Simulation summary

HSE06 on r2SCAN+rVV10 geometries predicts that wurtzite Zn0.67Mg0.33O with Hf on 4.17% of the cation sites and compensating vacancies on 4.17% of the cation sites (stress-free, one quasi-random Zn28Mg16Hf2O48 cell, lowest unconstrained path found for polarization reversal in 48 formula units) (remark: not checked against measurements) has a ferroelectric switching barrier of 22.7 meV per formula unit. harmonic transition-state theory on rev-vdW-DF2 gives the formation of Ni(CH₂CHCH₂)(CH₂CHCH)* and H* from Ni(CH₂CHCH₂)₂* on the Al/Ni-terminated NiAl(110) slab with CH₂CHCH₂ preadsorbed at a surface density of 2.1 nm⁻² (0.94 nm² cell) (remark: this method missed its lab check on clean surfaces' barriers; may be too fast, as any rise to the separated fragments isn't counted) a log10 of the forward rate constant in s⁻¹ at 200 °C of 7.5, a log10 of the forward rate constant in s⁻¹ at 300 °C of 8.7 and a log10 of the forward rate constant in s⁻¹ at 400 °C of 9.6. rev-vdW-DF2 gives the reaction cyclo[CH2CH2CH2CHCHCH]* → chd* + H* on Ir(100) (chd: 1,3-cyclohexadiene) (remark: this method missed its lab check) a barrier height from the adsorbed reactant to the transition state of 0.39 eV. r2SCAN gives an O atom (bonded to 3 Ga; to 1 In and 3 Ga without the defect; 3.97 Å from the defect) at an O vacancy holding one H (charge -1; as H on metal; the missing O was bonded to 1 In, 1 Ga and 1 Zn; nearest metals Ga at 1.5 Å, In at 1.8 Å, Zn at 2.3 Å, In at 3.4 Å and Ga at 3.6 Å) in In-Ga-Zn oxide (amorphous, 1:4:1 metal atomic ratio) (remark: such values missed their lab check; a learned potential made the glass; metals trap two of the electrons, and in HSE06 such forms are almost never as stable as charge +1) a C_Q(¹⁷O) of 4.27 MHz and an EFG asymmetry parameter η of 0.07.